DFT results

Calculations on Ga on P's site in zinc-blende GaP in F-43m (charge -1, spin 1/2, about Cs symmetry, nucleus: P with 4 Ga at 2.36 to 2.37 Å, 3.9 Å from the atom with the most spin, mean of 2 alike) with DD-PBE0 on HSE06 geometries yield an atomic spin population (Voronoi partitioning) of 0.054 electrons.

Calculations on the tin–nickel complex (Sn(Si)–Ni(i)) in diamond cubic silicon in Fd-3m, No. 227 (charge +1, spin 1/2, about Cs symmetry, nucleus: Si with 3 Si at 2.34 to 2.36 Å, 1 Ni at 2.38 Å and 1 Sn at 2.66 Å, 2.38 Å from the atom with the most spin, mean of 2 alike) with DD-PBE0 on HSE06 geometries (remark: sensitive to the k-mesh) yield an atomic spin population (Voronoi partitioning) of 0.034 electrons.

Calculations on N on O's site next to interstitial Cu in monoclinic HfO2 in P21/c (charge +1, spin 1/2, on the O site with 3 Hf at a mean 2.08 Å, about C1 symmetry, nucleus: Hf with 7 O at 2.04 to 2.23 Å and 1 Cu at 2.54 Å, 2.54 Å from the atom with the most spin) with r2SCAN on HSE06 geometries yield an atomic spin population (Voronoi partitioning) of -0.005 electrons.

Calculations on Ga on Hf's site next to Ta on Hf's site in HfZrO4 in Pc (polar orthorhombic phase, Hf and Zr in alternate (001) planes, charge +1, spin 1/2, about C1 symmetry, nucleus: Hf with 7 O at 2.03 to 2.37 Å, 2.37 Å from the atom with the most spin) with PBEsol on HSE06 geometries (remark: a lower, rearranged state exists) yield an atomic spin population (Voronoi partitioning) of -0.007 electrons.

Calculations on the iron–magnesium complex (Fe(Ga)–Mg(Ga)) in wurtzite gallium nitride in P63mc, No. 186 (charge -1, spin 5/2, about Cs symmetry, nucleus: Fe with 4 N at 1.92 to 1.98 Å, part of the defect and with the most spin) with r2SCAN on HSE06 geometries yield an atomic spin population (Voronoi partitioning) of 3.978 electrons.

With r2SCAN on HSE06 geometries, we obtain for a scandium-for-silicon substitution (Sc(Si)) in disilicon dinitride oxide in Cmc21, No. 36 (charge +1, spin 1, about C1 symmetry, nucleus: Si with 1 O at 1.59 Å and 3 N at 1.70 to 1.73 Å, 4.38 Å from the atom with the most spin) an atomic spin population (Voronoi partitioning) of -0.009 electrons.

With DD-PBE0 on HSE06 geometries, we obtain for a gallium-for-phosphorus substitution (Ga(P)) in zincblende indium phosphide in F-43m, No. 216 (charge 0, spin 1, about C3v symmetry, nucleus: P with 4 In at 2.53 to 2.56 Å, 4.34 Å from the atom with the most spin, mean of 3 alike) (remark: the ground state is unsure) an atomic spin population (Voronoi partitioning) of 0.027 electrons.

With r2SCAN on HSE06 geometries, we obtain for the gallium–gallium complex (Ga(Si)–Ga(Si)) in 4H-silicon carbide in P63mc, No. 186 (4H polytype, charge -1, spin 1/2, on the hexagonal site of Si and the hexagonal site of Si, about Cs symmetry, nucleus: Si with 4 C at 1.83 to 1.89 Å, 1.83 Å from the atom with the most spin) an atomic spin population (Voronoi partitioning) of 0.001 electrons.